First-principles data

[r2SCAN] Ni6ScTi (P4/mmm): lattice parameter a = 3.623 angstrom, c lattice constant = 7.246 angstrom, calculated density = 7.770 g/cm³, mean nearest-neighbour (NN) spacing = 2.522 angstrom, average distance from Ni to its 12 nearest neighbors = 2.562 angstrom
[PBEsol] CMo6N7Nb2 (P3m1), Bi_Mo (site 2 of 6), 4.17% Bi: lattice parameter a = 2.878 angstrom, c lattice constant = 22.86 angstrom, ⟨d⟩ from the doped site to its 6 NNs = 2.411 angstrom, per-atom volume change ΔV/V_0 = 1.921 %